RbIn31 in I4/mmm, (201) face by PBEsol → work function 3.5 eV
Be2GaSi2N5 in Cc, (010) face by r2SCAN → surface energy 2.1 J/m2
Rb4NaLa2TaO8 in Cmce by HSE06 → theoretical least direct gap 4.30 eV
Ti3N in R-3c by r2SCAN → shear modulus 88 GPa, Young's modulus 224 GPa